Computed values

When chalcopyrite zinc silicon arsenide in #122 is calculated with DFT-r2SCAN, the clamped-ion permittivity ε∞ computed with the r2SCAN functional is 10.92. In the lab, ZnSiAs2 (I-42d) shows an electronic permittivity of 10.308 (in the basal plane).